Calculated properties

| formula | symmetry | case | functional | work function [eV] |
|---|---|---|---|---|
| FeB-type TiSi | Pnma | (100) surface, 9.6 Å film | PBEsol | 2.69 |
| ZrTaN2 | P-3m1 | (10-10) surface, 10.4 Å film | PBEsol | 4.06 |
| pilsenite (Bi4Te3) | R-3m | (11-20) surface, 6.7 Å film | PBEsol | 4.35 |
| half-Heusler MgPtSb | #216 | (110) surface, 4.5-Å-thick slab | PBEsol | 3.98 |
| RuCo2 | #12 | (100) surface, 9.0-Å-thick slab | PBEsol | 4.62 |
| TaVO4 | #65 | (100) surface, 13.1-Å-thick slab | vdW-DF | 4.33 |
| CoCu | #166 | (11-20) surface, 8.6-Å-thick slab | PBE | 3.90 |
| TiGeSi | P2/c | (001) surface, 6.5 Å film | PBEsol | 4.08 |